Calculated properties

## gaseous [Sc(NHMe)3]2
PBE0-D3(BJ) results
shortest centre–ligand Sc–N bond length: 1.998 Å
maximum Sc-N distance between the central atom and its ligands: 2.200 Å
IAO net atomic charge on the central scandium atom: 1.32 e
Q_Bader of the central Sc: 1.99 e
r(M···M) between the two central atoms: 3.251 Å

## AlN [P63mc, no. 186], ordered alloy with scandium at a site fraction x = 1/4 on the aluminum sublattice, wurtzite, charge-neutral Al3ScN4 supercell, space group P3m1, Sc occupying entire (0001) planes, uniaxial tension along [0001], other stress components relaxed
r2SCAN results
d_min(Sc–N) at peak stress (neighbor pairs of the unstrained lattice): 2.04 Å
d_max(Sc–N) at peak stress over pairs that are neighbors at zero strain: 2.63 Å
d_min(Al–N) at peak stress (neighbor pairs of the unstrained lattice): 1.91 Å
d_max(Al–N) at peak stress over pairs that are neighbors at zero strain: 2.18 Å